Simulation summary

the study of a defect in HSE06 (with r2SCAN's lattice and size correction) run on Na3ErV2O8 (P21/c), tin incorporated on the sodium sublattice (remark: 4f levels left out) finished: HSE06 donor charge transition level below the conduction band minimum = 1.72 eV, HSE06 energy separation between the deepest defect level and the nearest band edge = 2.59 eV
a hydrogen-like model (on r2SCAN's band mass) run on BeZnGe2As4 (I-42m), interstitial Al (remark: a hydrogen-like estimate) finished: HSE06 donor charge transition level below the conduction band minimum = 0.01 eV, HSE06 energy separation between the deepest defect level and the nearest band edge = 0.10 eV
the study of a defect in HSE06 (with r2SCAN's lattice and size correction) run on HfZrO4 (P-1), Te on Zr's site finished: HSE06 donor charge transition level below the conduction band minimum = 3.45 eV, HSE06 energy separation between the deepest defect level and the nearest band edge = 1.97 eV
a hydrogen-like model (on r2SCAN+rVV10's band mass) run on ordered InSb0.5As0.5 (P-4m2), osmium incorporated on the indium sublattice (remark: a hydrogen-like estimate) finished: HSE06 donor charge transition level below the conduction band minimum = 0.00 eV, HSE06 energy separation between the deepest defect level and the nearest band edge = 0.00 eV
the study of a defect in HSE06 (with r2SCAN+rVV10's lattice and size correction) run on Al2BiP (I-42d), zinc interstitial finished: HSE06 donor charge transition level below the conduction band minimum = 0.66 eV, HSE06 energy separation between the deepest defect level and the nearest band edge = 0.66 eV
the study of a defect in HSE06 (with r2SCAN+rVV10's lattice and size correction) run on ZrMo2O8 (C2/m), tungsten interstitial finished: HSE06 donor charge transition level below the conduction band minimum = 0.12 eV, HSE06 energy separation between the deepest defect level and the nearest band edge = 1.98 eV
the study of a defect in HSE06 (with r2SCAN+rVV10's lattice and size correction) run on Cu2Ga2Te3S (C2), magnesium interstitial finished: HSE06 donor charge transition level below the conduction band minimum = 0.82 eV, HSE06 energy separation between the deepest defect level and the nearest band edge = 0.74 eV
the study of a defect in HSE06 (in r2SCAN+rVV10's lattice) run on C4N6 (Cmce), selenium incorporated on the nitrogen sublattice finished: HSE06 donor charge transition level below the conduction band minimum = 2.54 eV, HSE06 energy separation between the deepest defect level and the nearest band edge = 0.45 eV